Computed values

Task: estimate the r2SCAN result for InGa3Al2As6 (P3m1) (+0.5% biaxial strain in the (11-20) plane).
Answer: mean electron mass 0.08 electron masses

Task: estimate the PBEsol result for an ultrathin sheet of In₂Ga₄Se₃S₃.
Answer: mean electron mass 0.21 electron masses